Calculated properties

We ran r²SCAN+rVV10 on BaHo₂S₄ (space group Pnma) and found that its hole mass along the a-axis is 0.49 m₀, its mh* (∥ c) is 1.7 m₀ and its mh* along b is 2.4 m₀.

We ran r2SCAN on AlF₁₂Na₆ (space group R3̄) and found that its hole eff. mass (ab plane) is 47 m₀.

When CCsNpO₅ (space group P6₃/mmc) is calculated with r2SCAN, the hole eff. mass (ab plane) is 37 m₀.

When BaLa2Fe2O7 (space group I4/mmm) is calculated with r²SCAN+U, the hole eff. mass (ab plane) is 0.73 m₀.

We ran r²SCAN+rVV10 on C₅H₅NIBr (space group P1̄) and found that its hole effective mass at 14° from [101] is 6.1 m₀, its hole effective mass at 23° from [111̄] is 6.6 m₀ and its hole effective mass at 24° from [11̄1̄] is 30 m₀.

We ran r2SCAN on Ba3CaTi2O8 (space group P-3m1) and found that its hole eff. mass (ab plane) is 4.1 m₀ and its mh* (∥ c) is 4.9 m₀.

When MgNi3(P2O7)2 (space group P21/c) is calculated with r²SCAN+U, the effective mass of holes at 4° to the c-axis is 9.4 m₀, the effective mass of holes at 4° to the bc-plane normal is 20 m₀ and the mh* along b is 21 m₀.

When C₂H₄LiNaO₅ (space group P1̄) is calculated with r²SCAN+rVV10, the hole effective mass mh* at 5° from [010] is 12 m₀, the hole effective mass at 14° from [101] is 33 m₀ and the hole effective mass at 24° from [101̄] is 48 m₀.

When BaAg2Te2 (space group I4/mmm) is calculated with r²SCAN+rVV10, the hole eff. mass (ab plane) is 1.2 m₀ and the mh* (∥ c) is 0.43 m₀.

When BiO₆ScSr₂ (space group R3̄) is calculated with r2SCAN, the hole eff. mass (ab plane) is 2.6 m₀ and the mh* (∥ c) is 2.8 m₀.

When AgF₆H₂ (space group C2/m) is calculated with r²SCAN+rVV10, the mh* along b is 3.1 m₀ and the hole mass along the a-axis is 3.7 m₀.

We ran r²SCAN+rVV10 on C₁₂H₈AgN₃O₅ (space group P1̄) and found that its hole effective mass at 9° from [11̄1̄] is 1.2 m₀ and its effective mass of holes at 29° to the bc-plane normal is 13 m₀.